Formula & System & Theory & Remark & Result \\
\hline
reaction Ru(CH2CHCHCH2)(PhEt)* → Ru(cyclo[C(CHCH3)CHCHCHCHCH])(CH2CHCHCH2)* + H* on Ru(0001) & PhEt: ethylbenzene & optB88-vdW//rev-vdW-DF2 & the same calculation in rev-vdW-DF2 missed its lab check; a bond is so stretched that an adsorbate may be little more than its pieces; the barrier may be far too high, as the path may not begin at the reactant's lowest pose & activation barrier from the adsorbed reactant 0.67 eV \\
reaction Mo((CH3)3CN)2Cl2* → Mo(CH3C(CH2)(CH3)N)((CH3)3CN)Cl2* + H* on Mo(110) precovered with 9.1 CO per nm² & surface cell area 1.75 nm² & optB88-vdW//rev-vdW-DF2 & the same calculation in rev-vdW-DF2 missed its lab check on clean surfaces' barriers; the surface itself rearranges; the layer rearranges into a higher form than its reference, and a lower one may exist; it may split as it lands; a ligand has nearly left the adsorbed molecule & activation barrier from the adsorbed reactant 0.99 eV \\
the reaction Hf(MeCp)(NH)* → Hf(MeCp)N* + H* on Hf/N-terminated HfN(100) & - & RPBE//rev-vdW-DF2 & the barrier may be too low, as DFT didn't follow the whole path & activation barrier from the adsorbed reactant 1.06 eV \\
reaction Al(C2H5)2(EtCp)* → Al(C2H5)2* + (EtCp)* on Al/Ru-terminated RuAl(110) & - & optB88-vdW//rev-vdW-DF2 & the same calculation in rev-vdW-DF2 missed its lab check; an adsorbate's ring lies on the surface, and has nearly left its metal & activation barrier from the adsorbed reactant 0.17 eV \\
elementary step *SiF2CH3 → *SiFCH3 + *F on the Ni/Si-terminated (010) facet of NiSi in the cell setting with b < a < c & - & r2SCAN+rVV10//rev-vdW-DF2 & the same calculation in rev-vdW-DF2 missed its lab check & activation barrier from the adsorbed reactant 0.46 eV \\
the reaction Rh(CH2CHCHCH2)(Cp)* → Rh(cyclo[CCHCHCHCH])(CH2CHCHCH2)* + H* on Rh(111) precovered with 5.7 NH per nm² & 1.57 nm² cell & RPBE//rev-vdW-DF2 & an adsorbate's ring lies on the surface, and has nearly left its metal; an adsorbed state may be short-lived; the reactant is unbound in this method, so this means little & activation barrier from the adsorbed reactant 0.58 eV \\
Al(CH3)2Cl2* dissociation to Al(CH3)Cl2* + CH3* on NiAl(100)-Al & - & r2SCAN+rVV10//rev-vdW-DF2 & the same calculation in rev-vdW-DF2 missed its lab check; the barrier may be too low, as DFT didn't follow the whole path; the top lies below the separated reactants or products & activation barrier from the adsorbed reactant -0.05 eV \\
the reaction Al(C2H5)2F* → Al(C2H5)2* + F* on Al-terminated D023-ZrAl3(110) & - & r2SCAN+rVV10//rev-vdW-DF2 & the same calculation in rev-vdW-DF2 missed its lab check; a reactant or product has no intact minimum & activation barrier from the adsorbed reactant 0.52 eV; energy of the transition state relative to the gas-phase reactant -1.43 eV \\
cleavage of one Al–Cl bond in adsorbed Al(N(CH3)2)Cl2 to give adsorbed Al(N(CH3)2)Cl and Cl on Al-terminated Ni2Al3(10-11) & - & optB88-vdW//rev-vdW-DF2 & the same calculation in rev-vdW-DF2 missed its lab check & activation barrier from the adsorbed reactant 0.35 eV; energy of the transition state relative to the gas-phase reactant -2.64 eV \\
Co(CO)4* ⟶ Co(CO)3* + CO* on Al/Co-terminated CoAl(110) with a CH3CH(CH2)CH3 areal density of 2.2 per nm² & surface cell area 0.91 nm² & optB88-vdW//rev-vdW-DF2 & the same calculation in rev-vdW-DF2 missed its lab check on clean surfaces' barriers; it may split as it lands & activation barrier from the adsorbed reactant 0.04 eV \\
CoH(PF3)4* dissociation to Co(PF3)4* and H* on the Co/Si-terminated CoSi(100) surface at a preadsorbed Cl coverage of 6.4 nm⁻² & surface cell area 1.56 nm² & optB88-vdW//rev-vdW-DF2 & the same calculation in rev-vdW-DF2 missed its lab check on clean surfaces' barriers & activation barrier from the adsorbed reactant 1.06 eV; energy of the transition state relative to the gas-phase reactant 0.32 eV \\
H2O* dissociation into OH* + H* on the Ir(211) surface at an acac coverage of 1.6 nm⁻² & 1.82 nm² cell, acac: acetylacetonate & r2SCAN+rVV10//rev-vdW-DF2 & the same calculation in rev-vdW-DF2 missed its lab check on clean surfaces' barriers; the layer rearranges into a lower form than its reference; the layer has a lower arrangement that the search missed; counts from the reactant's rearranged layer; the top may be too high, as its layer is in a higher form than the reactant's; the search may have missed a lower arrangement of the layer & activation barrier from the adsorbed reactant 0.80 eV \\
reaction Cu(hfac)(cod)* → Cu(cod)* + hfac* on Al-terminated θ-CuAl2(001) precovered with 21.9 Cu per nm² & 1.83 nm² cell, cod: 1,5-cyclooctadiene, hfac: hexafluoroacetylacetonate & rev-vdW-DF2 & this method missed its lab check on clean surfaces' barriers; the surface itself rearranges; the layer rearranges into a lower form than its reference; an adsorbed state may be short-lived; it may split as it lands; the saddle has no imaginary mode on a rigid slab; counts from the reactant's rearranged layer; the layer is metastable; an earlier saddle may be higher & activation barrier from the adsorbed reactant 0.10 eV \\
reaction Ta(cyclo[CCHCHCHCH])(CO)4* → Ta(CO)4* + cyclo[CCHCHCHCH]* on N-terminated ε-TaN(10-11) & - & rev-vdW-DF2 & this method missed its lab check; an adsorbate's ring lies on the surface, and has nearly left its metal & activation barrier from the adsorbed reactant 0.43 eV \\
Al(CH3CH(CH2)CH3)2(Cp)* → Al(CH3CH(CH2)CH3)(Cp)* + CH3CH(CH2)CH3* on the Al/Ir-terminated IrAl(110) surface & - & optB88-vdW//rev-vdW-DF2 & the same calculation in rev-vdW-DF2 missed its lab check; an adsorbate's ring lies on the surface, and has nearly left its metal & activation barrier from the adsorbed reactant 0.50 eV \\
the reaction Co(acac)3* → Co(CH3C(O)CHC(CH2)O)(acac)2* + H* on Si-terminated CoSi2(111) precovered with 5.4 Cl per nm² & 1.49 nm² cell, acac: acetylacetonate & r2SCAN+rVV10//rev-vdW-DF2 & the same calculation in rev-vdW-DF2 missed its lab check on clean surfaces' barriers & activation barrier from the adsorbed reactant 0.90 eV; energy of the transition state less that on the clean surface, both relative to the gas 0.23 eV \\
reaction AlH2(iPr-amd)* → AlH2* + iPr-amd* on Al/Cu-terminated η2-CuAl(001) (axes b < c < a) & iPr-amd: N,N'-diisopropylacetamidinate & r2SCAN+rVV10//rev-vdW-DF2 & the same calculation in rev-vdW-DF2 missed its lab check; the barrier may be too low, as DFT didn't follow the whole path & activation barrier from the adsorbed reactant 0.98 eV; energy of the transition state relative to the gas-phase reactant -1.52 eV \\
the reaction TiBr4* → TiBr3* + Br* on Al-terminated Al3Ti(110) precovered with 17.1 H per nm² & 1.4 nm² cell & RPBE//rev-vdW-DF2 & the layer rearranges into a higher form than its reference, and a lower one may exist; the search may have missed a lower arrangement of the layer & activation barrier from the adsorbed reactant 0.72 eV \\
ScSi(010) surface reaction cyclo[C(CH3)CH2CH2CH2CH2](ad) → cyclo[C(CH3)CH2CH2CH2CH](ad) + H(ad) (Sc/Si-terminated, axis convention c < a < b) & - & r2SCAN+rVV10//rev-vdW-DF2 & the same calculation in rev-vdW-DF2 missed its lab check & activation barrier from the adsorbed reactant 0.85 eV \\
surface reaction SiH3CH3* → SiH2CH3* + H* on the silicon-terminated (111) face of C54-phase TiSi2 at an initial CH3CH(CH3)O coverage of 4.4 per nm² & surface cell area 1.36 nm² & r2SCAN+rVV10//rev-vdW-DF2 & the same calculation in rev-vdW-DF2 missed its lab check on clean surfaces' barriers; the surface itself rearranges; the layer rearranges into a lower form than its reference; an adsorbed state may be short-lived; the layer has a lower arrangement that the search missed; the saddle has no imaginary mode on a rigid slab; counts from the reactant's rearranged layer; the top may be too high, as its layer is in a higher form than the reactant's; the search may have missed a lower arrangement of the layer; a reactant or product has no intact minimum & activation barrier from the adsorbed reactant 1.17 eV \\
SiFI3(ads) → SiI3(ads) + F(ads) on clean Si-terminated ZrSi2(021), axes c < a < b & - & RPBE//rev-vdW-DF2 & the path may rise further; only an estimate, as no saddle converged; further bonds break past the saddle; the reactant is unbound in this method, so this means little & activation barrier from the adsorbed reactant 0.06 eV \\